Formula  Case  Theory  Remark  net growth per cycle of rhodium at a deposition temperature of 200 °C [atoms/nm²]  net growth per cycle of rhodium at a deposition temperature of 300 °C [atoms/nm²]  net growth per cycle of rhodium at a deposition temperature of 400 °C [atoms/nm²]
deposition of rhodium on Rh(111) by thermal ALD cycles of Rh(CF3COCHCOCF3)(CO)2/B2H6  doses: 10 Pa for 2 s then 100 Pa for 10 s, with 5 s purges, hfac: hexafluoroacetylacetonate  a mean-field microkinetic model on optB88-vdW//rev-vdW-DF2 (worse than guessing on published processes)  this model missed its lab check; the model has no sink for the precursor's carbon, so any that stays limits growth; saturation is unsure, as dense layers rebuild the surface; no growth of Rh, with solid B favoured; that may be false, as this functional puts deposition too far uphill  0.00  0.00  0.00